First-principles data

crystal & space group & case & functional & remark & result \\
\hline
VNi2AgS4 & P-42m, tetragonal & +2% biaxial strain in the (001) plane & GGA-PBEsol & doubtful: the average over energy may be far from the value at the Fermi level itself, and can even change the other way & density of states within about 0.2 eV of the Fermi level 0.794 states/eV per atom \\
Ni5RuWTa & Amm2, orthorhombic & - & HSE06 hybrid DFT & - & calculated band gap 0.00 eV \\
GaAlSe3 & Pmm2, orthorhombic & - & GGA-PBEsol & - & calculated smallest direct gap 0.757 eV \\
LuLaMgO4 & Aem2, orthorhombic & at 2 GPa & GGA-PBEsol & - & volume 12.5 Å³ per atom \\
IrRh4 & I4/m & - & optB88-vdW & doubtful: it includes the strain energy of another functional's geometry & formation energy -0.01 eV per atom \\
CuTe5 & Cmmm, orthorhombic & - & vdW-DF3-opt2 & - & density of states within about 0.2 eV of the Fermi level 0.357 states/eV per atom \\
VSe & Cmcm, orthorhombic & - & r2SCAN meta-GGA & - & net magnetic moment 0.00 μB per atom \\
Cu2MgBaP2 & P-3m1, trigonal & - & HSEsol & - & density of states within about 0.2 eV of the Fermi level 0.032 states/eV per atom \\
Rh3PO7 & R3m, rhombohedral & - & SevenNet-0 (machine-learned potential) & without LO-TO splitting & highest zone-center phonon frequency 1082 cm⁻¹ \\
TiSe & Pnma, orthorhombic & -3.6% biaxial strain in the (001) plane, other dimensions held & GGA-PBEsol & - & density of states within about 0.2 eV of the Fermi level 0.494 states/eV per atom; energy relative to the unstrained cell 40.75 meV/atom; mean in-plane stress, positive in tension -11.33 GPa \\
GaTi3 & I4/mmm, tetragonal & +3% biaxial strain in the (001) plane & GGA-PBEsol & - & calculated band gap 0.00 eV \\
PdPt2CoSc4 & R-3m, rhombohedral & - & MACE-MPA-0 (machine-learned potential) & - & bulk modulus 122 GPa \\
PdK2Se2 & Cmc2_1, orthorhombic & on the lattice of K2PdS2 & DFT-LDA & doubtful & hole mass (harmonic mean over directions) 2.369 m_e \\
CSe2 & Pbcn & - & vdW-DF2 & - & volume 32.3 Å³ per atom \\
MoP2 & Cmc2_1, orthorhombic & at 6 GPa & rev-vdW-DF2 & - & density of states within about 0.2 eV of the Fermi level 0.166 states/eV per atom \\
Nb8Au & I4/mmm & +2% biaxial strain in the (001) plane & HSE12s & - & volume 18.1 Å³ per atom \\